formula	system	functional	remark	result
Ti-doped polar orthorhombic HfO$_2$ (Pca2₁) with Ti on 3.12% of cation sites	fully relaxed, one Hf$_{31}$TiO$_{64}$ special quasirandom structure (SQS), single-domain, x_1 along the long axis and x_3 along P, with P referenced to fluorite	r2SCAN	not checked against measurements	stiffness coefficient C11 362 GPa; stiffness coefficient C22 410 GPa; stiffness coefficient C33 405 GPa; stiffness coefficient C23 128 GPa; stiffness coefficient C13 99 GPa; stiffness coefficient C12 134 GPa
polar orthorhombic (Pca21) HfO$_2$ with Sr on 3.12% of the cation sites and compensating vacancies on 1.56% of the O sites	(001) film with ε$_{xx}$ = ε$_{yy}$ = -3% in the film plane, one quasirandom Hf$_{31}$SrO$_{63}$ supercell, monodomain, index 1 for the long axis, index 3 for the polarization direction relative to fluorite	r2SCAN	not checked against measurements	stiffness coefficient C11 469 GPa; stiffness coefficient C22 392 GPa; stiffness coefficient C33 430 GPa; stiffness coefficient C23 155 GPa; stiffness coefficient C13 147 GPa; stiffness coefficient C12 209 GPa
ZrO$_2$ (polar orthorhombic, No. 29) doped with Ta on 3.12% of cation sites and N on 1.56% of anion sites	fully relaxed, one Zr$_{31}$TaO$_{63}$N special quasirandom structure (SQS), single-domain, x_1 along the long axis and x_3 along P, with P referenced to fluorite	PBEsol	not checked against measurements	stiffness coefficient C11 366 GPa; stiffness coefficient C22 378 GPa; stiffness coefficient C33 369 GPa; stiffness coefficient C23 127 GPa; stiffness coefficient C13 112 GPa; stiffness coefficient C12 144 GPa
polar orthorhombic (Pca21) HfO$_2$ with Y on 6.25% of the cation sites and compensating vacancies on 1.56% of the O sites	(111) film with ε$_{xx}$ = ε$_{yy}$ = 0% in the film plane, one quasirandom Hf$_{30}$Y$_2$O$_{63}$ supercell, monodomain, index 1 for the long axis, index 3 for the polarization direction relative to fluorite	r2SCAN	not checked against measurements	stiffness coefficient C11 367 GPa; stiffness coefficient C22 397 GPa; stiffness coefficient C33 396 GPa; stiffness coefficient C23 129 GPa; stiffness coefficient C13 110 GPa; stiffness coefficient C12 143 GPa
polar orthorhombic (Pca21) ZrO$_2$ with Ba on 3.12% of the cation sites and compensating vacancies on 1.56% of the O sites	(001) film with ε$_{xx}$ = ε$_{yy}$ = +3% in the film plane, one quasirandom Zr$_{31}$BaO$_{63}$ supercell, monodomain, index 1 for the long axis, index 3 for the polarization direction relative to fluorite	PBEsol	not checked against measurements	stiffness coefficient C11 126 GPa; stiffness coefficient C22 288 GPa; stiffness coefficient C33 294 GPa; stiffness coefficient C23 86 GPa; stiffness coefficient C13 36 GPa; stiffness coefficient C12 12 GPa
polar orthorhombic (Pca21) HfO$_2$ with Mg on 3.12% of the cation sites and compensating vacancies on 1.56% of the O sites	(001) film with ε$_{xx}$ = ε$_{yy}$ = +1% in the film plane, one quasirandom Hf$_{31}$MgO$_{63}$ supercell, monodomain, index 1 for the long axis, index 3 for the polarization direction relative to fluorite	LDA	not checked against measurements	stiffness coefficient C11 370 GPa; stiffness coefficient C22 394 GPa; stiffness coefficient C33 381 GPa; stiffness coefficient C23 127 GPa; stiffness coefficient C13 115 GPa; stiffness coefficient C12 137 GPa
Y-doped wurtzite Al$_{0.75}$Sc$_{0.25}$N with Y on 12.5% of cation sites	cell and ions relaxed to zero stress, one Al$_{30}$Sc$_{12}$Y$_6$N$_{48}$ SQS cell, single ferroelectric domain	r2SCAN	not checked against measurements	stiffness coefficient C11 276 GPa; stiffness coefficient C12 144 GPa; stiffness coefficient C13 126 GPa; stiffness coefficient C33 205 GPa; stiffness coefficient C44 95 GPa
wurtzite GaN with O on 12.5% of the anion sites and compensating vacancies on 4.17% of the cation sites	stress-free, Ga46N42O6 cell, single domain	PBEsol	not checked against measurements	stiffness coefficient C11 307 GPa; stiffness coefficient C12 116 GPa; stiffness coefficient C13 85 GPa; stiffness coefficient C33 343 GPa; stiffness coefficient C44 82 GPa
In-doped wurtzite Al$_{0.67}$Sc$_{0.33}$N with In on 2.08% of cation sites	cell and ions relaxed to zero stress, one Al$_{31}$Sc$_{16}$InN$_{48}$ SQS cell, single ferroelectric domain	HSE06	not checked against measurements	stiffness coefficient C11 311 GPa; stiffness coefficient C12 148 GPa; stiffness coefficient C13 133 GPa; stiffness coefficient C33 208 GPa; stiffness coefficient C44 103 GPa
wurtzite AlN with Sc on 41.7% of the cation sites, with the dopants confined to every second basal plane	stress-free, Al28Sc20N48 cell, single domain	PBEsol	-	stiffness coefficient C11 280 GPa; stiffness coefficient C12 131 GPa; stiffness coefficient C13 132 GPa; stiffness coefficient C33 190 GPa; stiffness coefficient C44 79 GPa
orthorhombic Pca2_1 ZrO$_2$ with La and Ge on 12.5% and 6.25% of the cation sites and compensating V_O on 3.12% of the O sites	fully relaxed, one Zr$_{26}$La$_4$Ge$_2$O$_{62}$ special quasirandom structure (SQS), single-domain, x_1 along the long axis and x_3 along P, with P referenced to fluorite	r²SCAN+rVV10	not checked against measurements; the polar phase is strongly distorted; a more distorted form of the stress-free polar phase is lower	stiffness coefficient C11 240 GPa; stiffness coefficient C22 330 GPa; stiffness coefficient C33 326 GPa; stiffness coefficient C23 120 GPa; stiffness coefficient C13 85 GPa; stiffness coefficient C12 110 GPa
Be-doped wurtzite ZnO with Be on 41.7% of cation sites	cell and ions relaxed to zero stress, one Zn$_{28}$Be$_{20}$O$_{48}$ SQS cell, single ferroelectric domain	r2SCAN	not checked against measurements	stiffness coefficient C11 262 GPa; stiffness coefficient C12 127 GPa; stiffness coefficient C13 115 GPa; stiffness coefficient C33 273 GPa; stiffness coefficient C44 62 GPa
wurtzite AlN with Dy on 4.17% of the cation sites	stress-free, one quasi-random Al46Dy2N48 cell, single domain	r2SCAN	not checked against measurements	stiffness coefficient C11 381 GPa; stiffness coefficient C12 136 GPa; stiffness coefficient C13 110 GPa; stiffness coefficient C33 357 GPa; stiffness coefficient C44 114 GPa
polar orthorhombic (Pca21) Hf$_{0.5}$Zr$_{0.5}$O$_2$ with Be on 6.25% of the cation sites and compensating vacancies on 3.12% of the O sites	fully relaxed, one Hf$_{15}$Zr$_{15}$Be$_2$O$_{62}$ special quasirandom structure (SQS), single-domain, x_1 along the long axis and x_3 along P, with P referenced to fluorite	r²SCAN+rVV10	not checked against measurements	stiffness coefficient C11 332 GPa; stiffness coefficient C22 380 GPa; stiffness coefficient C33 397 GPa; stiffness coefficient C23 132 GPa; stiffness coefficient C13 111 GPa; stiffness coefficient C12 131 GPa
wurtzite AlN with Ca on 4.17% of the cation sites and O on 4.17% of the anion sites	cell and ions relaxed to zero stress, one Al$_{46}$Ca$_2$N$_{46}$O$_2$ SQS cell, single ferroelectric domain	HSE06	not checked against measurements	stiffness coefficient C11 379 GPa; stiffness coefficient C12 140 GPa; stiffness coefficient C13 112 GPa; stiffness coefficient C33 345 GPa; stiffness coefficient C44 114 GPa
hexagonal wurtzite Al$_{0.67}$Sc$_{0.33}$N with 4.17% anion-site As doping	cell and ions relaxed to zero stress, one Al$_{32}$Sc$_{16}$N$_{46}$As$_2$ SQS cell, single ferroelectric domain	PBEsol	not checked against measurements	stiffness coefficient C11 281 GPa; stiffness coefficient C12 142 GPa; stiffness coefficient C13 116 GPa; stiffness coefficient C33 219 GPa; stiffness coefficient C44 85 GPa
wurtzite AlN with O on 12.5% of the anion sites and compensating vacancies on 4.17% of the cation sites	stress-free, Al46N42O6 cell, single domain	LDA	not checked against measurements	stiffness coefficient C11 356 GPa; stiffness coefficient C12 130 GPa; stiffness coefficient C13 106 GPa; stiffness coefficient C33 334 GPa; stiffness coefficient C44 106 GPa
Gd-doped wurtzite AlN with Gd on 33.3% of cation sites	(0001) monodomain film, in-plane biaxial strain +3%, a single quasi-random Al$_{32}$Gd$_{16}$N$_{48}$ configuration	PBEsol	not checked against measurements	stiffness coefficient C11 213 GPa; stiffness coefficient C12 105 GPa; stiffness coefficient C13 108 GPa; stiffness coefficient C33 193 GPa; stiffness coefficient C44 81 GPa
polar orthorhombic (Pca21) Hf0.5Zr0.5O2 with La on 6.25% of the cation sites, Al on 6.25% of the cation sites and compensating vacancies on 3.12% of the O sites	stress-free, one quasi-random Hf14Zr14La2Al2O62 cell, single domain, axis 1 the long one and 3 along the polarization as counted from fluorite	HSE06	not checked against measurements; the polar phase is strongly distorted	stiffness coefficient C11 265 GPa; stiffness coefficient C22 364 GPa; stiffness coefficient C33 363 GPa; stiffness coefficient C23 122 GPa; stiffness coefficient C13 82 GPa; stiffness coefficient C12 104 GPa
Hf$_{0.5}$Zr$_{0.5}$O$_2$ (polar orthorhombic, No. 29) doped with Sc and Nb on 12.5% and 12.5% of the cation sites respectively	fully relaxed, one Hf$_{12}$Zr$_{12}$Sc$_4$Nb$_4$O$_{64}$ special quasirandom structure (SQS), single-domain, x_1 along the long axis and x_3 along P, with P referenced to fluorite	PBEsol	not checked against measurements	stiffness coefficient C11 347 GPa; stiffness coefficient C22 371 GPa; stiffness coefficient C33 363 GPa; stiffness coefficient C23 121 GPa; stiffness coefficient C13 100 GPa; stiffness coefficient C12 133 GPa
polar orthorhombic (Pca21) ZrO2 with Mg on 3.12% of the cation sites and Nb on 6.25% of the cation sites	stress-free, one quasi-random Zr29Nb2MgO64 cell, single domain, axis 1 the long one and 3 along the polarization as counted from fluorite	PBEsol	not checked against measurements	stiffness coefficient C11 349 GPa; stiffness coefficient C22 366 GPa; stiffness coefficient C33 357 GPa; stiffness coefficient C23 121 GPa; stiffness coefficient C13 104 GPa; stiffness coefficient C12 136 GPa
polar orthorhombic (Pca21) Hf$_{0.5}$Zr$_{0.5}$O$_2$ with B on 6.25% of the cation sites and compensating vacancies on 1.56% of the O sites	fully relaxed, one Hf$_{15}$Zr$_{15}$B$_2$O$_{63}$ special quasirandom structure (SQS), single-domain, x_1 along the long axis and x_3 along P, with P referenced to fluorite	r2SCAN	not checked against measurements	stiffness coefficient C11 318 GPa; stiffness coefficient C22 360 GPa; stiffness coefficient C33 374 GPa; stiffness coefficient C23 119 GPa; stiffness coefficient C13 101 GPa; stiffness coefficient C12 116 GPa
wurtzite AlN with In on 8.33% of the cation sites, with the dopants filling whole columns along c	stress-free, Al44In4N48 cell, single domain	PBEsol	not checked against measurements	stiffness coefficient C11 359 GPa; stiffness coefficient C12 133 GPa; stiffness coefficient C13 104 GPa; stiffness coefficient C33 349 GPa; stiffness coefficient C44 103 GPa
wurtzite-structure GaN containing 16.7 at.% zinc and 16.7 at.% hafnium relative to total cations	(0001) monodomain film, in-plane biaxial strain +2%, a single quasi-random Ga$_{32}$Zn$_8$Hf$_8$N$_{48}$ configuration	LDA	not checked against measurements	stiffness coefficient C11 280 GPa; stiffness coefficient C12 122 GPa; stiffness coefficient C13 112 GPa; stiffness coefficient C33 233 GPa; stiffness coefficient C44 82 GPa
wurtzite-structure AlN containing 8.33 at.% calcium and 4.17 at.% tantalum relative to total cations	cell and ions relaxed to zero stress, one Al$_{42}$Ca$_4$Ta$_2$N$_{48}$ SQS cell, single ferroelectric domain	LDA	not checked against measurements	stiffness coefficient C11 333 GPa; stiffness coefficient C12 139 GPa; stiffness coefficient C13 123 GPa; stiffness coefficient C33 287 GPa; stiffness coefficient C44 99 GPa
wurtzite AlN with Dy on 25% of the cation sites	stress-free, one quasi-random Al36Dy12N48 cell, single domain	HSE06	not checked against measurements	stiffness coefficient C11 286 GPa; stiffness coefficient C12 131 GPa; stiffness coefficient C13 118 GPa; stiffness coefficient C33 265 GPa; stiffness coefficient C44 86 GPa
polar orthorhombic (Pca21) ZrO$_2$ with Bi on 6.25% of the cation sites and compensating vacancies on 1.56% of the O sites	fully relaxed, one Zr$_{30}$Bi$_2$O$_{63}$ special quasirandom structure (SQS), single-domain, x_1 along the long axis and x_3 along P, with P referenced to fluorite	r²SCAN+rVV10	not checked against measurements	stiffness coefficient C11 342 GPa; stiffness coefficient C22 353 GPa; stiffness coefficient C33 352 GPa; stiffness coefficient C23 120 GPa; stiffness coefficient C13 104 GPa; stiffness coefficient C12 133 GPa
polar orthorhombic (Pca21) HfO2 with La on 6.25% of the cation sites and Nb on 6.25% of the cation sites	stress-free, one quasi-random Hf28La2Nb2O64 cell, single domain, axis 1 the long one and 3 along the polarization as counted from fluorite	LDA	not checked against measurements	stiffness coefficient C11 393 GPa; stiffness coefficient C22 402 GPa; stiffness coefficient C33 375 GPa; stiffness coefficient C23 141 GPa; stiffness coefficient C13 128 GPa; stiffness coefficient C12 164 GPa
polar orthorhombic (Pca21) ZrO2 with Gd on 6.25% of the cation sites and compensating vacancies on 1.56% of the O sites	(111) film at 0% biaxial strain, one quasi-random Zr30Gd2O63 cell, single domain, axis 1 the long one and 3 along the polarization as counted from fluorite	LDA	not checked against measurements	stiffness coefficient C11 360 GPa; stiffness coefficient C22 388 GPa; stiffness coefficient C33 390 GPa; stiffness coefficient C23 142 GPa; stiffness coefficient C13 131 GPa; stiffness coefficient C12 163 GPa
wurtzite-structure AlN containing 16.7 at.% calcium and 16.7 at.% titanium relative to total cations	(0001) monodomain film, in-plane biaxial strain +3%, a single quasi-random Al$_{32}$Ca$_8$Ti$_8$N$_{48}$ configuration	LDA	not checked against measurements	stiffness coefficient C11 259 GPa; stiffness coefficient C12 118 GPa; stiffness coefficient C13 114 GPa; stiffness coefficient C33 165 GPa; stiffness coefficient C44 98 GPa
wurtzite AlN with Ca on 8.33% of the cation sites and O on 8.33% of the anion sites	cell and ions relaxed to zero stress, one Al$_{44}$Ca$_4$N$_{44}$O$_4$ SQS cell, single ferroelectric domain	r2SCAN	not checked against measurements	stiffness coefficient C11 355 GPa; stiffness coefficient C12 138 GPa; stiffness coefficient C13 108 GPa; stiffness coefficient C33 319 GPa; stiffness coefficient C44 108 GPa
polar orthorhombic (Pca21) HfO$_2$ with Ba on 6.25% of the cation sites and compensating vacancies on 3.12% of the O sites	(001) film with ε$_{xx}$ = ε$_{yy}$ = 0% in the film plane, one quasirandom Hf$_{30}$Ba$_2$O$_{62}$ supercell, monodomain, index 1 for the long axis, index 3 for the polarization direction relative to fluorite	PBEsol	not checked against measurements	stiffness coefficient C11 344 GPa; stiffness coefficient C22 324 GPa; stiffness coefficient C33 336 GPa; stiffness coefficient C23 108 GPa; stiffness coefficient C13 104 GPa; stiffness coefficient C12 126 GPa